DFT results

| crystal | symmetry | system | theory | remark | result |
|---|---|---|---|---|---|
| Cr2MoFe intermetallic | Fm-3m | - | PBEsol+SOC | not the ground state | magnetization M 0.52 Bohr magnetons per atom |
| orthorhombic tungsten monoboride | - | - | MS-B86bl | - | electronic DOS in a window of about ±0.2 eV centered on the Fermi energy 0.390 states/eV per atom; Fermi-surface average of v_F 6.826 10⁵ m/s |
| hcp Sr | P63/mmc | - | sX-LDA | doubtful: it includes the strain energy of another functional's geometry | total energy with respect to the face-centered cubic phase 9.29 meV/atom |
| ordered Mg0.25Cd0.75Se0.25S0.25Te0.5 | Pm | - | HSEsol | - | calculated bandgap energy 1.48 eV |
| B1 In2 N1 P2 | Cm | - | PBEsol | - | ΔE_f -0.09 eV per atom |
| cubic tin dioxide | Pa-3 | +2.25% shear, axes [110] and [001] | LDA | - | lowest optical-branch frequency at the BZ center (negative for an imaginary mode) 108.3 cm-1 |
| GaAl3N4 | C2/m | at 8 GPa | PET-OMat-S (machine-learned potential) | - | κ_l,avg (300 K) 25.38 W/m·K; average lattice thermal conductivity of the isotopically pure crystal at room temperature 25.56 W/m·K |
| L10 CdPt | - | - | r²SCAN | - | electronic DOS in a window of about ±0.4 eV centered on the Fermi energy 0.251 states/eV per atom |
| Cs2AuH5 | I4mm | - | CAM-B3LYP | - | calculated bandgap energy 5.05 eV |
| cesium iridium telluride (CsIrTe2) | R-3m | +0.75% [0001] uniaxial strain | r2SCAN+D3(BJ)-ATM | doubtful | static dielectric constant 13.1 |
| YTi2Rh3 intermetallic | P4/mmm | - | WC | doubtful | electronic DOS in a window of about ±0.2 eV centered on the Fermi energy 0.720 states/eV per atom |
| C3 Si2 Ta1 | Imm2 | - | PET-OMat-S (machine-learned potential) | without LO-TO splitting | maximum zone-center phonon frequency (no LO-TO splitting) 749 cm-1 |
| ordered W0.75Mo0.25STe | P3m1 | - | r2SCAN+D3(BJ) | - | calculated bandgap energy 0.00 eV |
| barium chromium nickel arsenide (BaCrNiAs2) | I-4m2 | - | r²SCAN | doubtful | unit cell dimension a 3.994 Å; lattice parameter c 13.22 Å; theoretical density 6.266 g/cm^3; average nearest-neighbor distance ⟨d_NN⟩ 2.625 Å; shortest Ni–X distance (X in the first shell) 2.426 Å; maximum first-shell bond length around nickel 2.426 Å |
| ordered SrGaAlTe0.5S3.5 | Cm | - | PBEsol+D3(BJ) | - | calculated E_g^dir 2.727 eV |
| ordered Cd0.25Zn0.75O | Amm2 | - | PBEsol | without LO-TO splitting | maximum zone-center phonon frequency (no LO-TO splitting) 570 cm-1 |
| iron germanide (Fe3Ge) | Pm-3n | - | r2SCAN+rVV10 | - | calculated bandgap energy 0.00 eV |
| lanthanum cobalt nickel arsenide (LaCoNiAs2) | I-4m2 | -2% [001] uniaxial strain | PBEsol+SOC | - | magnetization M 0.10 Bohr magnetons per atom |
| MoNi5 | Cmmm | at 2 GPa | r²SCAN | without LO-TO splitting | maximum zone-center phonon frequency (no LO-TO splitting) 277 cm-1 |
| niobium germanide (Nb2Ge) | P4/nmm | - | r2SCAN+rVV10 | - | electronic DOS in a window of about ±0.2 eV centered on the Fermi energy 0.505 states/eV per atom |
| titanium molybdenum nitride (TiMoN) | P4/nmm | - | PBEsol | - | B_0 264 GPa |
| MgAs4 | P21/c | - | PBEsol | - | Hill shear modulus 26.68 GPa; E_VRH 67.67 GPa; ω_max(Γ) of the simulation cell 292.0 cm-1; polycrystalline Poisson's ratio ν (Hill average) 0.268; speed of sound (longitudinal, polycrystalline) 4.240 km/s; polycrystalline shear wave velocity 2.387 km/s |
| strontium ruthenium rhodium silicide (SrRuRhSi2) | I-4m2 | - | PBEsol | - | average volume per atom 17.6 A^3/atom |
| Li2InBiTe4 | P2/m | - | PET-OMAD-S (machine-learned potential) | without LO-TO splitting | maximum zone-center phonon frequency (no LO-TO splitting) 231 cm-1 |
| zirconium nickel phosphide (ZrNi2P2) | I4/mmm | - | PBEsol | - | average volume per atom 12.7 A^3/atom |
| AuGa intermetallic | P-6m2 | - | PET-OMat-S (machine-learned potential) | without LO-TO splitting | maximum zone-center phonon frequency (no LO-TO splitting) 137 cm-1 |
| NbAg4 intermetallic | I4/m | biaxially strained by -3% in the (001) plane | LDA | without LO-TO splitting | maximum zone-center phonon frequency (no LO-TO splitting) 218 cm-1 |
| ordered AgIn0.5Ga0.5Se0.5Te1.5 | P1 | - | HSE06 | - | average volume per atom 31.0 A^3/atom |
| hafnium zirconium niobium nitride (HfZrNbN3) | P-6m2 | - | vdW-DF3-opt1 | - | electronic DOS in a window of about ±0.4 eV centered on the Fermi energy 0.370 states/eV per atom |
| Ir1 Se1 Si1 | P2_1/c | - | GAM | - | directional harmonic mean hole mass ⟨1/m_h*⟩⁻¹ 0.323 m_e |
| H2 I1 La1 | R-3m | - | PET-OMAD-S+D3(BJ) (machine-learned potential) | - | Hill shear modulus 24.04 GPa; E_VRH 61.57 GPa; C11 122.3 GPa; C12 55.96 GPa; C13 14.96 GPa; C33 55.47 GPa |
| Ca5Ag intermetallic | P4/mmm | - | r²SCAN | - | average volume per atom 36.8 A^3/atom |